First-principles data

Within r2SCAN shifted to the HSE06 gap, trigonal SrVAsO6 [P-31c] is found to have an ordinary index no at 589 nm (E ⊥ c) of 2.26 and a refractive index nc at 589 nm of 2.08. triclinic C20H20MnN2O8 [P-1] was studied in r2SCAN+rVV10 shifted to the HSE06 gap, where its n (λ = 589 nm, E at 31° to b) equals 1.62, its refractive index at 589 nm for light polarized at 12° to a equals 1.80 and its refractive index at 589 nm at 43° to the c axis equals 1.91. Within r2SCAN+rVV10 shifted to the HSE06 gap, monoclinic chlorine monofluoride (ClF) [P21/c] is found to have a refractive index nc at 589 nm of 1.49, a nb(589 nm) of 2.00 and a refractive index along a* (λ = 589 nm) of 2.13. Within r2SCAN+rVV10 shifted to the HSE06 gap, tetragonal Ag2InGaTe4 [I-42m] is found to have an ordinary index no at 589 nm (E ⊥ c) of 2.94 and a refractive index nc at 589 nm of 3.64. Within r2SCAN+U shifted to the HSE06 gap, monoclinic AmMo(PO4)2 [C2/m] is found to have a n (λ = 589 nm, E at 39° to b) of 1.79, a refractive index at 589 nm at 41° to the c axis of 1.88 and a refractive index at 589 nm at 49° to the c axis of 2.21. rhombohedral Na4YPu3S8 [R-3m] was studied in r2SCAN shifted to the HSE06 gap, where its ordinary index no at 589 nm (E ⊥ c) equals 2.58 and its refractive index nc at 589 nm equals 2.18. Within r2SCAN+rVV10 shifted to the HSE06 gap, monoclinic Na3UGe2Te6 [C2/m] is found to have a 589 nm index of refraction with vibration direction nearly normal to (001) of 3.07, a refractive index at 589 nm for light polarized at 4° to a of 3.88 and a nb(589 nm) of 3.94. hexagonal NaSnN [P63mc] was studied in r2SCAN+rVV10 shifted to the HSE06 gap, where its ordinary index no at 589 nm (E ⊥ c) equals 3.17 and its refractive index nc at 589 nm equals 2.76. When ZnMn2O4 (I41/amd) is measured, the refractive index is 2.34 (hetaerolite, at 589 nm, in the basal plane) and the refractive index is 2.14 (hetaerolite, at 589 nm, along c). Within r2SCAN+U shifted to the HSE06 gap, ZnMn2O4 [I41/amd] is found to have an ordinary index no at 589 nm (E ⊥ c) of 2.29 and a refractive index nc at 589 nm of 2.01. Within r2SCAN+U shifted to the HSE06 gap, Li3Mn(PO4)2 [C2/c] is found to have a refractive index at 589 nm at 8° to the c axis of 1.69, a nb(589 nm) of 1.74 and a refractive index (589 nm, nearly ⊥ bc plane) of 1.81. Within r2SCAN+U shifted to the HSE06 gap, triclinic Na8Mn4O11 [P1] is found to have a n (λ = 589 nm, E at 17° to b) of 1.98, a refractive index at 589 nm for light polarized at 24° to a of 2.16 and a refractive index at 589 nm at 30° to the c axis of 2.20. C8H4N2 [P21/c] was studied in r2SCAN+rVV10 shifted to the HSE06 gap, where its refractive index na at 589 nm equals 1.67, its refractive index along c* at a wavelength of 589 nm equals 1.90 and its nb(589 nm) equals 2.21. Eu2Te4O11 [C2/c] was studied in r2SCAN shifted to the HSE06 gap, where its refractive index at 589 nm at 37° to the c axis equals 2.11, its nb(589 nm) equals 2.24 and its refractive index at 589 nm for light polarized at 22° to a equals 2.28. Within r2SCAN+rVV10 shifted to the HSE06 gap, monoclinic Na2TiSb2Se6 [C2/m] is found to have a nb(589 nm) of 1.73, a refractive index na at 589 nm of 1.87 and a refractive index along c* at a wavelength of 589 nm of 3.12. Within r2SCAN shifted to the HSE06 gap, trigonal AcCuSbH [P3m1] is found to have an ordinary index no at 589 nm (E ⊥ c) of 5.47 and a refractive index nc at 589 nm of 6.39. orthorhombic AgPSe2 [P212121] was studied in r2SCAN+rVV10 shifted to the HSE06 gap, where its refractive index na at 589 nm equals 3.03, its nb(589 nm) equals 3.12 and its refractive index nc at 589 nm equals 3.53. Within r2SCAN+U shifted to the HSE06 gap, trigonal CsPbNiF6 [P312] is found to have an ordinary index no at 589 nm (E ⊥ c) of 1.73 and a refractive index nc at 589 nm of 1.54. Within r2SCAN shifted to the HSE06 gap, monoclinic Cm4VO4Se4 [C2/m] is found to have a refractive index at 589 nm at 7° to the c axis of 2.43, a refractive index (589 nm, nearly ⊥ bc plane) of 2.96 and a nb(589 nm) of 3.05. Within r2SCAN shifted to the HSE06 gap, monoclinic CsRbZrO3 [C2/c] is found to have a refractive index na at 589 nm of 1.76, a refractive index along c* at a wavelength of 589 nm of 1.82 and a nb(589 nm) of 1.83. tetragonal K4PaPu3O12 [I4/mmm] was studied in r2SCAN shifted to the HSE06 gap, where its ordinary index no at 589 nm (E ⊥ c) equals 2.16 and its refractive index nc at 589 nm equals 2.37. Within r2SCAN+U shifted to the HSE06 gap, Co3(AsO4)2 [P21/c] is found to have a refractive index at 589 nm at 36° to the c axis of 1.89, a nb(589 nm) of 1.91 and a refractive index at 589 nm for light polarized at 37° to a of 1.92. Within r2SCAN+rVV10 shifted to the HSE06 gap, triclinic C14H24N6Rb2 [P-1] is found to have a n (λ = 589 nm, E at 28° to b) of 1.64, a refractive index at 589 nm for light polarized at 13° to a of 1.80 and a refractive index at 589 nm at 24° to the c axis of 2.36. Within r2SCAN+rVV10 shifted to the HSE06 gap, trigonal LiInAl2Cl8 [P-3m1] is found to have an ordinary index no at 589 nm (E ⊥ c) of 1.70 and a refractive index nc at 589 nm of 1.73. Within r2SCAN+rVV10 shifted to the HSE06 gap, trigonal TlAgCeBr6 [P-31c] is found to have an ordinary index no at 589 nm (E ⊥ c) of 1.92 and a refractive index nc at 589 nm of 1.97. Within r2SCAN+rVV10 shifted to the HSE06 gap, monoclinic Rb2Mg2S3 [C2/m] is found to have a nb(589 nm) of 1.94, a refractive index at 589 nm at 49° to the c axis of 1.94 and a refractive index at 589 nm for light polarized at 15° to a of 1.95. Within r2SCAN+rVV10 shifted to the HSE06 gap, Na3Ce2AgSe6 [C2/m] is found to have a nb(589 nm) of 1.51, a refractive index na at 589 nm of 1.73 and a refractive index along c* at a wavelength of 589 nm of 2.70. Within r2SCAN shifted to the HSE06 gap, monoclinic Na3Ag(CO3)2 [C2/m] is found to have a refractive index at 589 nm at 42° to the c axis of 1.53, a refractive index at 589 nm for light polarized at 25° to a of 1.68 and a nb(589 nm) of 1.71. Ba2YMnS5 [Cmc21] was studied in r2SCAN+rVV10 shifted to the HSE06 gap, where its refractive index na at 589 nm equals 1.92, its nb(589 nm) equals 2.31 and its refractive index nc at 589 nm equals 1.94. Within r2SCAN shifted to the HSE06 gap, monoclinic KNbO(P2O7) [P21/c] is found to have a nb(589 nm) of 1.66, a refractive index at 589 nm for light polarized at 12° to a of 1.68 and a refractive index at 589 nm at 11° to the c axis of 1.72. trigonal BaMn2FeH8 [P-3] was studied in r2SCAN shifted to the HSE06 gap, where its ordinary index no at 589 nm (E ⊥ c) equals 2.44 and its refractive index nc at 589 nm equals 2.28. monoclinic TlPbO2Br [P21/m] was studied in r2SCAN+rVV10 shifted to the HSE06 gap, where its nb(589 nm) equals 2.47, its refractive index at 589 nm for light polarized at 38° to a equals 2.63 and its refractive index at 589 nm at 48° to the c axis equals 2.84. Within r2SCAN+rVV10 shifted to the HSE06 gap, monoclinic Tl2AgUSe4 [P2/m] is found to have a refractive index at 589 nm for light polarized at 30° to a of 3.40, a nb(589 nm) of 3.55 and a refractive index at 589 nm at 13° to the c axis of 4.19.